{"compound": "gaseous HfBr4", "system": "10 Pa in 100 Pa of N2", "method": "PBE0-D3(BJ)", "remark": "not checked against measurements", "log10 of the equilibrium share of formula units existing as monomer at 100 °C": 0.0, "log10 of the equilibrium share of formula units existing as monomer at 200 °C": 0.0, "log10 of the equilibrium share of formula units existing as monomer at 300 °C": 0.0, "log10 of the equilibrium share of formula units existing as monomer at 400 °C": 0.0}
{"compound": "gaseous MoOF4", "system": "10 Pa in 100 Pa of N2", "method": "PBE0-D3(BJ)", "remark": "not checked against measurements", "log10 of the equilibrium share of formula units existing as monomer at 100 °C": 0.0, "log10 of the equilibrium share of formula units existing as monomer at 200 °C": 0.0, "log10 of the equilibrium share of formula units existing as monomer at 300 °C": 0.0, "log10 of the equilibrium share of formula units existing as monomer at 400 °C": 0.0}